Computed values

Compound	Case	Theory	Result
reactant complex of the gas-phase reaction Zr(N(CH3)2)4 + HOSiH2OSiH2OH → Zr(OSiH2OSiH2OH)(N(CH3)2)3 + HN(CH3)2	singlet; second reactant: a molecular model of a pair of neighbouring silanols; surface modeled: silica	ωB97X-D3(BJ)	entropy at 298 K and 1 bar relative to the separated reactants -259.8 J/(mol K); Zr-O distance (shorter additional bond between the two reactants) 2.42 Å; Zr-O Mayer bond order (shorter additional bond between the two reactants) 0.35; Zr-O distance (longer additional bond between the two reactants) 2.43 Å; Zr-O Mayer bond order (longer additional bond between the two reactants) 0.21; N-Si distance (additional bond between the two reactants) 1.95 Å
the product complex of the gas-phase protolysis Cu(Me-amd) + HCOOH → Cu(HCOO) + HMe-amd	singlet; HMe-amd: N,N'-dimethylacetamidine, Me-amd: N,N'-dimethylacetamidinate	ωB97X-D3(BJ)	entropy at 298 K and 1 bar relative to the separated reactants -178.8 J/(mol K); total Hirshfeld charge on the first reactant's atoms 0.39 e
reactant adduct of the vapor-phase abstraction step InF3 + SiCl3 → InF2 + SiCl3F	doublet	ωB97X-D3(BJ)	entropy at 298 K and 1 bar relative to the separated reactants -142.8 J/(mol K); In-Cl distance (additional bond between the two reactants) 2.65 Å; In-Cl Mayer bond order (additional bond between the two reactants) 0.29; total Hirshfeld charge on the first reactant's atoms -0.29 e; net spin population on the first reactant's atoms 0.01
reactant complex of the gas-phase oxidative addition Mo(CH2CHCH2)Cp(CO) + SiH2Cl2 → MoH(CH2CHCH2)(SiHCl2)Cp(CO)	singlet	ωB97X-D3(BJ)	entropy at 298 K and 1 bar relative to the separated reactants -176.8 J/(mol K); Mo-Cl distance (additional bond between the two reactants) 2.59 Å; Mo-Cl Mayer bond order (additional bond between the two reactants) 0.38; total Hirshfeld charge on the first reactant's atoms -0.10 e
intermediate in the gas-phase ligand metathesis CuI + BH3 → CuH + BH2I	singlet, with both the old and the new bonds, off the path	ωB97X-D3(BJ)	entropy at 298 K and 1 bar relative to the separated reactants -121.1 J/(mol K); Cu-B distance (additional bond between the two reactants) 2.19 Å; Cu-B Mayer bond order (additional bond between the two reactants) 0.35; total Hirshfeld charge on the first reactant's atoms 0.29 e
the reactant complex of the gas-phase abstraction Al(CH3)3 + Cl → Al(CH2)(CH3)2 + HCl	doublet	ωB97X-D3(BJ)	entropy at 298 K and 1 bar relative to the separated reactants -99.0 J/(mol K); Al-Cl distance (additional bond between the two reactants) 2.13 Å; Al-Cl Mayer bond order (additional bond between the two reactants) 1.09; total Hirshfeld charge on the first reactant's atoms 0.27 e; net spin population on the first reactant's atoms 0.97
reactant complex of the gas-phase reaction Ru(C2H5)Cp(CO)2 + SiCl(OSiH3)3 → RuCpCl(CO)2 + Si(OSiH3)3(CH2CH3)	singlet; second reactant: a molecular model of a chloride; surface modeled: silica	ωB97X-D3(BJ)	entropy at 298 K and 1 bar relative to the separated reactants -208.3 J/(mol K); total Hirshfeld charge on the first reactant's atoms 0.01 e
encounter complex of CuCl and N2H4 en route to the oxidative-addition product Cu(NH2)2Cl in the gas phase	singlet	ωB97X-D3(BJ)	entropy at 298 K and 1 bar relative to the separated reactants -135.6 J/(mol K); total Hirshfeld charge on the first reactant's atoms -0.22 e